Simulation summary

otherwise H-passivated Si(110) surface, reaction AsH3(g) → AsH2* + H* (dissociative adsorption) at two bonded surface atoms (bare Si and bare Si), surface cell area 1.25 nm² by r²SCAN+rVV10 -> difference in zero-point energy between the transition state and the adsorbed state -0.10 eV, ΔZPE of the transition state relative to the separated reactants -0.02 eV, ZPE correction to the adsorption energy of the unreacted adsorbed state 0.08 eV, zero-point energy correction to the reaction energy from the separated reactants to the product 0.07 eV